Calculated properties

Au dissolved interstitially in a-Si:H with 10% H, charge +1, Fermi level at the gap centre, ⟨lowest-energy site⟩ averaged over the simulation cells | DD-PBE0 on r2SCAN geometries (remark: not checked against measurements; a learned potential made the glass; the glass settled further in some cells) | insertion energy relative to an isolated Au atom: -3.08 eV
amorphous SiO2 with one OH group per six Si atoms (Si36O75H6 model), one CO2 molecule, at the bottleneck in one periodic cell, closest contact 1.83 Å between O of the gas and H of the glass, opening centred 2.14 Å from the nearest atom of the undisturbed structure | PBE0-D3(BJ) on r2SCAN+rVV10 geometries (remark: not checked against measurements; the glass is a bond-switching model; a lower path may be missing) | permeation activation energy EP (maximum along the most favorable pathway through the glass, measured from the free gas): 0.31 eV | overall diffusion barrier along the optimal minimum-energy path (MEP) through the glass, referenced to the lowest-energy site: 0.85 eV
monoclinic HfO2 (P21/c), Cu on Hf's site, charge -2, spin 1/2, about C1 symmetry, nucleus: Cu with 4 O at 1.91 to 2.11 Å, part of the defect and with the most spin | HSE06 (remark: not checked against measurements) | CQ(⁶³Cu): 74.8 MHz | quadrupole asymmetry parameter: 0.43
amorphous In-Ga-Zn oxide (In:Ga:Zn = 4:2:3), Ga atom (bonded to 4 O at 1.82 to 1.88 Å), defect-free, quenched sample 3 | r2SCAN with semicore states (remark: such values missed their lab check; a learned potential made the glass) | ⁷¹Ga C_Q: 15.6 MHz
Si(OH)3(OHf(OH)3) → P(O)(OH)2(OHf(OH)3) step in water (consuming H3PO4 and releasing Si(OH)4), undissociated solutes at 1 mol L⁻¹ in pure water, no explicit solvent molecules | r2SCAN-D4/SMD//B3LYP-D4 (remark: checked against only a few measurements) | reaction Gibbs energy ΔrG at 25 °C: -11.1 kJ mol⁻¹
CH3CH2NHCH3 adsorbed at the Ni-terminated (100) face of δ-Ni2Si, with axes b < a < c | r2SCAN+rVV10//rev-vdW-DF2 (remark: the same calculation in rev-vdW-DF2 missed its lab check) | binding energy to the surface (negative if bound): -1.76 eV | reaction energy to form it from the gases CH4, NH3 and H2: 0.97 eV
α-quartz SiO2, arsenic incorporated on the silicon sublattice next to nitrogen incorporated on the oxygen sublattice, charge +1, spin 1/2, about C1 symmetry, nucleus: O with 2 Si at 1.59 to 1.62 Å, 2.63 Å from the atom with the most spin | PBEsol on HSE06 geometries | isotropic hyperfine interaction with the oxygen-17 nucleus: -2.57 MHz | uniaxial hyperfine constant b of the oxygen-17 nucleus (A∥ = a + 2b): -2.20 MHz | ¹⁷O nuclear quadrupole coupling e²Qq/h: -4.98 MHz | N↑ − N↓ in the atom's Voronoi cell: 0.012 electrons
Sn at an Ta site in a-Ta36Si14N50, average over sites | r2SCAN (remark: not checked against measurements; a learned potential made the glass; some hops don't start from their lowest state; some hops end in hardly any well; the glass settled further at some sites; only 1 site gave a value; sites were chosen for an easy hop of the host's atom) | ΔE‡ for the hop into a neighboring Ta vacancy: 0.30 eV | activation energy of the vacancy hop relative to that of Ta itself (difference in barriers minus vacancy binding): -1.56 eV